Computed values

* clean (100) surface of silicon with p(2×2) ordering of buckled dimers, Cl atom (bonded to Si of the surface) of the adsorbed product of the step HfCl4 → HfCl3* + Cl*, coverage 0.85 per nm²: r2SCAN on r2SCAN+rVV10 geometries (remark: the product may have lower forms) Bader charge on Cl in the ground state -0.76 e, final-state partial charge on Cl from Bader analysis, including the charge of the core hole -0.03 e, screening electrons gained by the adsorbate with the core hole (Bader count, which overstates charge transfer) 0.19
* adsorbate-free Ru (0001) facet, Cl atom (bonded to 3 Ru of the surface) of adsorbed atomic Cl, coverage 0.99 per nm²: r2SCAN on r2SCAN+rVV10 geometries Bader charge on Cl in the ground state -0.47 e, final-state partial charge on Cl from Bader analysis, including the charge of the core hole -0.03 e, screening electrons gained by the adsorbate with the core hole (Bader count, which overstates charge transfer) 0.56
* amorphous SiO2 surface at a coverage of 4.1 Si-CH3 groups per nm², Cl atom (bonded to Ta; Cl-Ta 2.31 Å; one of 4 alike) of intact adsorbed TaCl5, coverage 0.69 per nm²: r2SCAN on r2SCAN+rVV10 geometries (remark: one small patch, and a learned potential made the glass) Bader charge on Cl in the ground state -0.52 e, final-state partial charge on Cl from Bader analysis, including the charge of the core hole 0.09 e, screening electrons gained by the adsorbate with the core hole (Bader count, which overstates charge transfer) 0.08, CLS_max − CLS_min for Cl 2p3/2 over like atoms (initial state) 0.05 eV
* hydroxylated monoclinic HfO2(-111), with 2.3 terminal OH and 2.3 bridging OH per nm², Cl atom (in Cl3Ti; bonded to Ti) of the adsorbed product of the step O-H* + TiCl4 → O-TiCl3* + HCl, coverage 0.76 per nm²: r2SCAN on r2SCAN+rVV10 geometries (remark: the product may have lower forms) Bader charge on Cl in the ground state -0.57 e, final-state partial charge on Cl from Bader analysis, including the charge of the core hole 0.10 e, screening electrons gained by the adsorbate with the core hole (Bader count, which overstates charge transfer) 0.29